Crystal, Case, Method, Remark, Result
a-HfO2 with a surface OH coverage of 6.7 per nm², "reaction O-H* + HfCl4 → O-HfCl3* + HCl at a full inhibitor layer of butyltrihydroxysilane (bound by Si(nBu)(OH)3 + OH* → SiC4H11O3* + H2O; 4.2 per nm²), 1.19 nm² of surface per supercell", HSE06-D3(BJ)//r2SCAN+rVV10, not checked against measurements; one patch of a glass that a learned potential made; other bonds change too; the reference layer relaxed to a lower form, ΔE_rxn (separated reactants → separated products) 0.03 eV
bare W(110), "MoOF4 adsorbed on a full inhibitor layer of bis(dimethylamino)dimethylsilane (bound by SiMe2(NMe2)2 → SiC4H12N* + C2H6N*; 1.3 per nm²), 1.48 nm² cell", transition-state theory on rev-vdW-DF2//r2SCAN+rVV10, not checked against measurements; with estimated vibrations, log10 of the molecular desorption rate constant in s⁻¹ at 400 °C 9.7; log10 of the molecular desorption rate constant in s⁻¹ at 550 °C 11.3
Si-H-terminated α-cristobalite SiO2(101) (4.9 groups/nm²), "reaction Si-H* + Hf(MeCp)2Me(OMe) → Si-Hf(MeCp)2(OMe)* + CH4 (Hf(MeCp)2Me(OMe) = methoxo(methyl)bis(methylcyclopentadienyl)hafnium), 1.63 nm² of surface per supercell", ωB97M-V//r2SCAN+rVV10, not checked against measurements, "ΔE, separated reactants → adsorbed products -1.10 eV; ΔE_rxn (separated reactants → separated products) -0.91 eV; ΔE_des (gaseous product) 0.19 eV"
clean (100)-oriented TiN surface, "reaction Ru(EtCp)2 → C14H17Ru* + H* (by C-H scission, on the surface's metal atoms; Ru(EtCp)2 = bis(ethylcyclopentadienyl)ruthenium) at a full inhibitor layer of (dimethylamino)dimethyl(octyl)silane (bound by SiMe2(nOct)(NMe2) → SiC12H28N* + ½ H2; 1.1 per nm²), 1.78 nm² of surface per supercell", r2SCAN+rVV10, -, reacting C···H separation at the transition state 1.69 Å; reacting H···Ti separation at the transition state 2.06 Å; reacting C···Ti separation at the transition state 2.29 Å
"Ru (0001), bare", "(1,3-cyclohexadiene)(methylcyclopentadienyl)iridium adsorbed, 1.01 nm² of surface per supercell", transition-state theory on r2SCAN+rVV10, crowded by its periodic images; the adsorbed molecule has a nearly broken bond, Arrhenius desorption activation energy of the intact molecule at 250 °C 3.84 eV; log10 of the frequency factor for molecular desorption in s⁻¹ at 250 °C 19.6; log10 of the molecular desorption rate constant in s⁻¹ at 150 °C -26.2; log10 of the molecular desorption rate constant in s⁻¹ at 250 °C -17.4; log10 of the molecular desorption rate constant in s⁻¹ at 350 °C -11.5; log10 of the molecular desorption rate constant in s⁻¹ at 450 °C -7.3